DFT results

PBEsol+DMFT gives Fe<sub>3</sub>GaZn<sub>2</sub> (P6/mmm, #191) (remark: not the ground state) a long-time d-shell moment in the paramagnet (maximum over sites) of 1.782 μB, a largest instantaneous d-shell magnetic moment of 2.322 μB and an effective mass enhancement of 4.258.

PBEsol+DMFT predicts that F<sub>4</sub>Fe (Cmmm, #65) (ε_[100] = +0.75%, uniaxial) (remark: not the ground state) has a long-time d-shell moment in the paramagnet (maximum over sites) of 3.883 μB and a largest instantaneous d-shell magnetic moment of 3.979 μB.

PBEsol+DMFT gives CoCu<sub>10</sub>Pt (C2/m, #12) (pressure: 3 GPa) a long-time d-shell moment in the paramagnet (maximum over sites) of 1.423 μB, a largest instantaneous d-shell magnetic moment of 1.740 μB and an effective mass enhancement of 3.627.

PBEsol+DMFT predicts that S<sub>2</sub>Se<sub>2</sub>SnTi (Pm, #6) (pressure: 6 GPa) has a long-time d-shell moment in the paramagnet (maximum over sites) of 0.039 μB, a largest instantaneous d-shell magnetic moment of 1.451 μB and an effective mass enhancement of 1.032.

PBEsol+DMFT predicts that CoMoPtTa (P-1, #2) has a long-time d-shell moment in the paramagnet (maximum over sites) of 0.215 μB, a largest instantaneous d-shell magnetic moment of 1.745 μB and an effective mass enhancement of 1.245.

PBEsol+DMFT gives Co<sub>3</sub>Si<sub>2</sub> (R-3m, #166) (keeping the Co<sub>3</sub>Ge<sub>2</sub> lattice) a long-time d-shell moment in the paramagnet (maximum over sites) of 0.347 μB, a largest instantaneous d-shell magnetic moment of 1.435 μB and an effective mass enhancement of 1.641.

PBEsol+DMFT gives Co2FeSi (Fm-3m) (+2.25% biaxial strain in the (001) plane, other dimensions held) a long-time d-shell moment in the paramagnet (maximum over sites) of 2.562 μB and a largest instantaneous d-shell magnetic moment of 2.757 μB.

PBEsol+DMFT predicts that SSe<sub>3</sub>Ti<sub>2</sub> (Pm, #6) (ε_[100] = -1.5%, uniaxial) has a long-time d-shell moment in the paramagnet (maximum over sites) of 0.080 μB, a largest instantaneous d-shell magnetic moment of 1.465 μB and an effective mass enhancement of 1.097.

PBEsol+DMFT predicts that AuInNiPd (Pmmm, #47) has a long-time d-shell moment in the paramagnet (maximum over sites) of 0.141 μB, a largest instantaneous d-shell magnetic moment of 0.987 μB and an effective mass enhancement of 1.475.

PBEsol+DMFT predicts that PPdRu (F-43m, #216) has a long-time d-shell moment in the paramagnet (maximum over sites) of 0.055 μB, a largest instantaneous d-shell magnetic moment of 1.477 μB and an effective mass enhancement of 1.134.

PBEsol+DMFT predicts that cubic perovskite CaFeO<sub>3</sub> has a long-time d-shell moment in the paramagnet (maximum over sites) of 3.604 μB and a largest instantaneous d-shell magnetic moment of 3.782 μB.

PBEsol+DMFT gives MnAl2 (P4/mmm) (on the lattice of MnGa2) a long-time d-shell moment in the paramagnet (maximum over sites) of 1.265 μB, a largest instantaneous d-shell magnetic moment of 2.255 μB and an effective mass enhancement of 2.756.

PBEsol+DMFT predicts that CoMn<sub>3</sub>Sn<sub>8</sub> (P422, #89) has a long-time d-shell moment in the paramagnet (maximum over sites) of 3.363 μB and a largest instantaneous d-shell magnetic moment of 3.538 μB.

PBEsol+DMFT gives Ti2Ru3AgAl2 (I-4m2) a long-time d-shell moment in the paramagnet (maximum over sites) of 0.094 μB, a largest instantaneous d-shell magnetic moment of 1.547 μB and an effective mass enhancement of 1.119.

PBEsol+DMFT predicts that AgMn<sub>3</sub>N (P-4m2, #115) has a long-time d-shell moment in the paramagnet (maximum over sites) of 3.116 μB and a largest instantaneous d-shell magnetic moment of 3.377 μB.

PBEsol+DMFT gives CNV<sub>4</sub> (P-3m1, #164) (keeping the Ta<sub>4</sub>CN lattice) a long-time d-shell moment in the paramagnet (maximum over sites) of 0.335 μB, a largest instantaneous d-shell magnetic moment of 1.956 μB and an effective mass enhancement of 1.458.

PBEsol+DMFT gives LiPbRuTa (F-43m, #216) a long-time d-shell moment in the paramagnet (maximum over sites) of 0.000 μB and a largest instantaneous d-shell magnetic moment of 1.468 μB.

PBEsol+DMFT gives TiPtZn (Cmcm) a long-time d-shell moment in the paramagnet (maximum over sites) of 0.103 μB, a largest instantaneous d-shell magnetic moment of 1.624 μB and an effective mass enhancement of 1.148.

PBEsol+DMFT predicts that Br<sub>6</sub>Na<sub>2</sub>Ru (R-3, #148) has a long-time d-shell moment in the paramagnet (maximum over sites) of 1.813 μB and a largest instantaneous d-shell magnetic moment of 2.194 μB.

PBEsol+DMFT predicts that Co<sub>2</sub>GeIn<sub>2</sub> (P-3m1, #164) has a long-time d-shell moment in the paramagnet (maximum over sites) of 0.203 μB, a largest instantaneous d-shell magnetic moment of 1.381 μB and an effective mass enhancement of 1.422.

PBEsol+DMFT gives CoDySi (P4/nmm, #129) a long-time d-shell moment in the paramagnet (maximum over sites) of 0.221 μB, a largest instantaneous d-shell magnetic moment of 1.392 μB and an effective mass enhancement of 1.183.

PBEsol+DMFT gives CoRu<sub>2</sub> (P6<sub>3</sub>/mmc, #194) (keeping the Fe<sub>2</sub>Co lattice) a long-time d-shell moment in the paramagnet (maximum over sites) of 0.330 μB, a largest instantaneous d-shell magnetic moment of 1.541 μB and an effective mass enhancement of 1.370.

PBEsol+DMFT predicts that MnSn (P2<sub>1</sub>3, #198) has a long-time d-shell moment in the paramagnet (maximum over sites) of 3.323 μB and a largest instantaneous d-shell magnetic moment of 3.508 μB.

PBEsol+DMFT gives InNb<sub>3</sub> (P4/mmm, #123) a long-time d-shell moment in the paramagnet (maximum over sites) of 0.070 μB, a largest instantaneous d-shell magnetic moment of 1.759 μB and an effective mass enhancement of 1.104.

PBEsol+DMFT gives FeTi<sub>5</sub> (P4/mmm, #123) a long-time d-shell moment in the paramagnet (maximum over sites) of 0.294 μB, a largest instantaneous d-shell magnetic moment of 1.698 μB and an effective mass enhancement of 1.250.

PBEsol+DMFT predicts that Ni<sub>4</sub>W (R-3m, #166) (keeping the WPd<sub>4</sub> lattice) has a long-time d-shell moment in the paramagnet (maximum over sites) of 0.611 μB, a largest instantaneous d-shell magnetic moment of 1.071 μB and an effective mass enhancement of 2.678.

PBEsol+DMFT gives C<sub>6</sub>Si<sub>5</sub>V (P3m1, #156) a long-time d-shell moment in the paramagnet (maximum over sites) of 0.341 μB, a largest instantaneous d-shell magnetic moment of 1.708 μB and an effective mass enhancement of 1.248.

PBEsol+DMFT predicts that Al<sub>2</sub>CoNi (Cm, #8) has a long-time d-shell moment in the paramagnet (maximum over sites) of 0.146 μB, a largest instantaneous d-shell magnetic moment of 1.350 μB and an effective mass enhancement of 1.304.

PBEsol+DMFT predicts that FeSSe (Pmn2<sub>1</sub>, #31) has a long-time d-shell moment in the paramagnet (maximum over sites) of 0.017 μB and a largest instantaneous d-shell magnetic moment of 1.463 μB.

PBEsol+DMFT gives CdNi (R-3m, #166) a long-time d-shell moment in the paramagnet (maximum over sites) of 0.227 μB, a largest instantaneous d-shell magnetic moment of 0.959 μB and an effective mass enhancement of 1.798.

PBEsol+DMFT predicts that FeTe (P6<sub>3</sub>/mmc, #194) (keeping the PdTe lattice) has a long-time d-shell moment in the paramagnet (maximum over sites) of 2.377 μB and a largest instantaneous d-shell magnetic moment of 2.640 μB.

PBEsol+DMFT gives AlMoN<sub>2</sub> (P3m1, #156) a long-time d-shell moment in the paramagnet (maximum over sites) of 0.285 μB, a largest instantaneous d-shell magnetic moment of 1.787 μB and an effective mass enhancement of 1.177.